First-principles data

Li2CaI4 (C2/m), (110) surface, 17.3 Å film
functional: DFT (LDA)
calculated smallest direct gap: 3.685 eV

Ga3NAsSb (Cm, no. 8)
functional: DFT-HSE06
density of states within about 0.4 eV of the Fermi level: 0.065 states/eV per atom

Au2Cu3InSn6 (R-3, no. 148), (11-20) face, 3.7 Å film
functional: DFT-HSE06
remark: doubtful
work function: 4.4 eV

defect chalcopyrite HgAl2S4
functional: DFT-HSE06
calculated widest gap near the Fermi level: 3.139 eV
calculated gap between filled and empty levels: 3.139 eV

Ba2Au3Cu (Fmmm), neutral Cu-on-Au antisite (site 1 of 2), 36-atom cell, from the pure elements
functional: DFT-r2SCAN
defect formation energy: 1.2 eV

Hf2CrN3 (Immm, no. 71), (001) face, 9.2 Å film
functional: DFT-PBEsol
surface energy: 2.9 J/m2

Sn3Ge7Si2 (C2, no. 5)
functional: DFT-r2SCAN
density of states within about 0.4 eV of the Fermi level: 0.046 states/eV per atom

LuSc3Ge4 (Cm)
functional: PET-OMat-S (machine-learned potential)
volume: 20 Å³/atom

RhAsTe (P213, no. 198), (001) face, 15.4 Å film
functional: DFT-PBEsol
mean distance to the nearest neighbour: 2.488 Å
distance between the film's outermost nuclei: 13.87 Å
shortest distance between two atoms: 2.379 Å

Rb2NaHoF6 (I4/m, no. 87), substitutional cesium impurity at the rubidium site (Cs_Rb), 1 in 6
functional: DFT-PBEsol
lattice constant a: 6.245 Å
lattice constant c: 8.927 Å
mean distance from the doped site to its 12 nearest neighbours: 3.166 Å
change in volume per atom: 1.089 %

Ca2Ag (I4/mcm), neutral O interstitial, 24-atom cell, Ag-rich
functional: DFT-r2SCAN
defect formation energy: -5.5 eV

NaAgGaBO4 (I-4)
functional: BLYP
volume: 12 Å³/atom